First-principles data

Crystal & Symmetry & Case & Functional & Remark & Result \\
\hline
Al & Fm-3m & free-standing 1.84 nm thick (111) film, 8 atomic layers & RPBE on rescaled r²SCAN geometries & not checked against measurements & energy ΔE above the bulk crystalline phase (T = 0 K) 0.083 eV per atom; energy relative to bulk, normalised to the nominal surface area (T = 0 K) 0.74 J m-2 \\
a-TiO2 with an OH site density of 4.1 sites/nm² & - & reaction O-H* + Ru(EtCp)2 → O-Ru(EtCp)* + EtCpH (Ru(EtCp)2 = bis(ethylcyclopentadienyl)ruthenium) at a full inhibitor layer of bis(dimethylamino)dimethylsilane (bound by SiMe2(NMe2)2 + H* → SiC4H12N* + C2H7N; 2.0 per nm²), less one molecule per cell,, 1.46 nm² cell, gas at 10 Pa & transition-state theory on optB88-vdW//r²SCAN+rVV10 & not checked against measurements; one patch of a glass that a learned potential made; with estimated vibrations & Arrhenius activation energy for product desorption into the gas phase at 250 °C 1.53 eV; log10 of the first-order rate constant for desorption of the gaseous product in s⁻¹ at 250 °C 3.5 \\
Al adatom (single atom) on defect-free freestanding graphene & - & - & rev-vdW-DF2 on r²SCAN+rVV10 geometries & the same calculation in r2SCAN+rVV10 missed its lab check; may not be converged & E_bind at the most favourable binding site, free-atom reference, positive when bound 1.14 eV; saddle-point energy for passing through, measured from the free-atom limit 7.26 eV \\
symmetric [1-100] tilt GB on the (22-47) plane in hcp Ru & - & - & GGA-PBEsol & the same calculation in r2SCAN missed its lab check & grain-boundary energy, γ_GB 2.267 J m-2 \\
reduced-density amorphous InGaZnO4 (ρ = 5.24 g cm⁻³) & - & Ga atom (neighbours O at 1.94, 1.95, 2.00 and 2.00 Å; H at 1.69 Å; nearest metal Zn at 2.91 Å; 1.69 Å from the defect) at an O vacancy holding two H (charge +2; as one H on metal and a hydroxyl; the missing O was bonded to 2 Ga and 1 Zn; nearest metals Ga at 1.9 Å, Ga at 1.9 Å, Zn at 2.6 Å, In at 3.6 Å and Ga at 3.8 Å) & LAK ΔSCF on r²SCAN geometries & not checked against measurements; a learned potential made the glass; without the cell's charged background, about 0.2 eV higher per unit of positive charge & Ga 2p binding energy relative to the average for gallium in the defect-free film 0.48 eV \\
α-Ti & P6_3/mmc & Au–vacancy pair moving on the Ti sublattice, path: the lowest for long-range travel within one plane & GGA-PBEsol & - & migration energy ΔE_m 0.84 eV \\
IrSb & P6_3/mmc & r2SCAN structure & LAK & the lattice has imaginary phonons at 295 K in one or more functionals & areal ballistic conductance for transport normal to the (0001) plane 0.782 ×10¹⁵ S/m²; areal ballistic conductance for transport normal to the (10-10) plane 0.763 ×10¹⁵ S/m²; areal ballistic conductance for transport normal to the (11-20) plane 0.738 ×10¹⁵ S/m²; areal ballistic conductance for transport normal to the (10-11) plane 0.740 ×10¹⁵ S/m² \\
bimolecular gas-phase exchange VOCl3 + AlH3 → VH(O)Cl2 + AlH2Cl & - & - & ωB97X-D3(BJ) & - & r_V–H (new bond in product 1) 1.59 Å; Mayer bond order of the new V-H bond in the first product 0.93; net atomic charge of V in the first product by Hirshfeld partitioning 0.46 e; length of the newly formed Al–Cl bond in the second product 2.10 Å; Mayer bond order of the new Al-Cl bond in the second product 1.18; q(Al) (Hirshfeld, second product) 0.52 e \\
an intermediate of the gas-phase ligand exchange Pt(acac)2 + SiH2Cl2 → Pt(acac)Cl + SiH2ClOC(CH3)(CHC(CH3)(O)) & - & singlet, with both the old and the new bonds; acac: acetylacetonate & PBE0-D3(BJ)//ωB97X-D3(BJ) & not checked against measurements & relative enthalpy at 298 K (vs. separated reactants) 41.4 kJ/mol \\
amorphous Ga-Zn-O with Ga:Zn = 1:1 & - & Zn atom (bonded to 4 O at 1.89 to 2.01 Å), defect-free, quenched sample 2 & r²SCAN with semicore states & such values missed their lab check; a learned potential made the glass & ⁶⁷Zn C_Q 17.7 MHz \\
Si(100) (2×1) reconstructed surface with every dimer atom capped by one H & - & B2H6 adsorbed, 1.18 nm² cell & rev-vdW-DF2//r²SCAN+rVV10 & not checked against measurements & molecular adsorption energy, E(surface + molecule) − E(surface) − E(molecule) -0.20 eV \\
the gas-phase ion-pair formation e⁻ + HfMeCl → HfCl⁺ + CH3⁻ + e⁻ & - & - & PBE0-D3(BJ)//ωB97X-D3(BJ) & not checked against measurements & thermochemical onset at 0 K 10.11 eV \\
two H sitting in one O vacancy of amorphous In-Ga-Zn oxide having In:Ga:Zn = 5:1:6 & - & mean over sites & r²SCAN + transition-state theory & a learned potential made the glass; not checked against measurements & log10(rate/s⁻¹) at T = 100 °C, metal-bound H hopping to another metal by the lowest-barrier path, charge 0 3.8; log10(rate/s⁻¹) at T = 250 °C, metal-bound H hopping to another metal by the lowest-barrier path, charge 0 6.5; log10(rate/s⁻¹) at T = 400 °C, metal-bound H hopping to another metal by the lowest-barrier path, charge 0 7.9 \\
Pt-doped Σ3 (111)[1-10] symmetric tilt grain boundary of fcc Cu & - & most stable site, one solute atom per 0.66 nm² & r²SCAN & - & distance from the Pt solute to the nearest Cu atom 2.57 Å; net atomic charge of the Pt solute (Bader) -0.74 e; Voronoi atomic volume of segregated Pt 12.1 Å³ \\
HMe-amd adsorbed on Ni(111) & - & HMe-amd: N,N'-dimethylacetamidine & rev-vdW-DF2 & - & shortest N–Ni bond length between adsorbate and surface 1.93 Å; shortest C–Ni bond length between adsorbate and surface 1.94 Å; longest C-N bond length in the adsorbate 1.50 Å; C–C bond distance in the adsorbate 1.52 Å \\
an isolated pair of neutral V and Ag atoms & - & lowest electronic state found, relative to the separate atoms & scalar-relativistic r²SCAN & not checked against measurements & interaction potential at an internuclear distance of 0.25 Å 11028.8 eV; interaction potential at an internuclear distance of 0.3 Å 7167.3 eV; interaction potential at an internuclear distance of 0.35 Å 4815.6 eV; interaction potential at an internuclear distance of 0.4 Å 3365.2 eV; interaction potential at an internuclear distance of 0.45 Å 2421.2 eV; interaction potential at an internuclear distance of 0.5 Å 1789.6 eV \\